With PBEsol, we obtain for a neutral Ca vacancy (VCa) in Ca2Ni4InSi3 (P-4m2) (30-site supercell, all Δμ = 0 relative to the elemental phases) a formation energy of 3.6 eV.
With HSE06, we obtain for a neutral Pd-on-Ge antisite in Ca3PdIn3Ge2 (P31m) (27-atom cell, from the pure elements) (remark: doubtful: it includes the strain energy of another functional's geometry) a formation energy of -0.6 eV.
With MACE-MPA-0 (machine-learned potential), we obtain for a neutral Co vacancy (VCo) (next to 6 Co, 1 Ni and 5 Pd) in Co5Pd4Ni3 (Cm) (36-site supercell, all Δμ = 0 relative to the elemental phases) a formation energy of 1.2 eV.
With PBEsol, we obtain for a neutral Ga vacancy (VGa) in Y2ScGaN (P4/mmm) (30-site supercell, all Δμ = 0 relative to the elemental phases) a formation energy of 3.5 eV.
With PET-OMat-S+D3(BJ) (machine-learned potential), we obtain for a neutral Y interstitial in Y3Sc4N7 (R-3m) (42-atom cell, from the pure elements) (remark: doubtful: a label or description may not fit the structure that was computed) a formation energy of 5.7 eV.
Calculations on a neutral Ag-on-Ba antisite defect (AgBa) in Ba2AgAuSb2 (P-6m2) (24-site supercell, all Δμ = 0 relative to the elemental phases) with OFR2 (remark: doubtful: it includes the strain energy of another functional's geometry) yield a formation energy of 4.0 eV.
With r2SCAN+D3(BJ)-ATM+SOC, we obtain for a neutral La vacancy (VLa) in La2Zn4SnGe3 (P-4m2) (30-site supercell, all Δμ = 0 relative to the elemental phases) (remark: doubtful: it includes the strain energy of another functional's geometry) a formation energy of 2.7 eV.
With PBEsol, we obtain for a neutral Ni-on-Pd antisite defect (NiPd) in RhPdNiAl (F-43m) (32-site supercell, all Δμ = 0 relative to the elemental phases) a formation energy of 0.5 eV.
With r2SCAN, we obtain for a neutral Au vacancy (VAu) in Mn2AuN (R-3m) (28-site supercell, all Δμ = 0 relative to the elemental phases) a formation energy of 1.4 eV.
Calculations on a neutral Au-on-Pd antisite defect (AuPd) in Ca4Pd2Au (R-3m) (28-site supercell, all Δμ = 0 relative to the elemental phases) with r2SCAN yield a formation energy of -0.3 eV.
Calculations on a neutral H interstitial defect (H(i)) in stillwellite-type strontium borophosphate (24-site supercell, all Δμ = 0 relative to the elemental phases) with MS2 (remark: doubtful: it includes the strain energy of another functional's geometry) yield a formation energy of 2.9 eV.
With r2SCAN, we obtain for a neutral As vacancy (VAs) in Ag2SnAsSe4 (P1) (32-site supercell, all Δμ = 0 relative to the elemental phases) (remark: doubtful: the cells may differ in a second way, such as a distortion that only some of them made, so their differences needn't come from the stated change) a formation energy of 0.0 eV.